Boron replacing carbon complexed with a silicon vacancy (BC–VSi) in 4H-silicon carbide [P63mc] (on the hexagonal site of C and the hexagonal site of Si, net spin 0 μB at charge +1 and 1 μB at charge 0) was studied in HISS + one-dimensional multiphonon theory with HSE06 coupling (remark: one charge is never the lowest (negative U); the same atoms are lower as another defect; the spin is unsure; it has rearranged away from the named sites; the carrier changes its orbital on the way; from an extrapolated curve; such values missed their lab check badly, and real capture can be far faster), where its direct MPE electron capture cross section at 300 K (initial charge +1) equals 4.6e-15 cm².